First-principles data

At the mBEEF level, BaSn₂Ge₂ [I4/mmm] shows a cell volume per atom of 28 Å3/atom.
At the PBEsol+DMFT level, theta-manganese mononitride [I4/mmm] (ε_[110] = -1.5%, uniaxial) shows a highest long-lived on-site d-electron moment in the paramagnetic (PM) phase of 3.690 μ_B and a max. instantaneous d moment of 3.870 μ_B.